First-principles data

Compound & Symmetry & Case & Method & Calculated direct gap E_g,dir [eV] \\
\hline
ordered Zr0.25Ti0.75O2 & P-4m2 & +3% [001] uniaxial strain & PBEsol & 2.241 \\
zinc metasilicate & Imm2 & (010)-plane biaxial strain: -2% & PBEsol & 2.616 \\